Simulation summary

1. bare TiN(100) versus amorphous SiO2 with 4.1 OH per nm², initial uptake of Mo(C6H6)2 after the inhibitor acetylacetone (enol) (100 Pa; a layer with a one-molecule gap in each cell wherever it stays), precursor at 10 Pa: transition-state theory on r2SCAN+rVV10 (no better than guessing on published processes) (remark: this method missed its lab check on sticking probabilities; first steps on ideal surfaces, not a film's selectivity; one patch of a glass that a learned potential made; the limits are for a further step that takes 1 s or no time; the slab has a lower form; this approach missed its lab check on selectivity; uptake on SiO2 may be too low; uptake on TiN(100) is rough) lower-bound estimate of the decadic logarithm of the uptake-rate ratio of TiN(100) to SiO₂ at 150 °C -14.0, lower-bound estimate of the decadic logarithm of the uptake-rate ratio of TiN(100) to SiO₂ at 250 °C -11.2, lower-bound estimate of the decadic logarithm of the uptake-rate ratio of TiN(100) to SiO₂ at 350 °C -9.3, upper limit of the base-10 logarithm of the uptake rate on TiN(100) relative to SiO₂ at 150 °C -11.0, upper limit of the base-10 logarithm of the uptake rate on TiN(100) relative to SiO₂ at 250 °C -6.2, upper limit of the base-10 logarithm of the uptake rate on TiN(100) relative to SiO₂ at 350 °C -2.9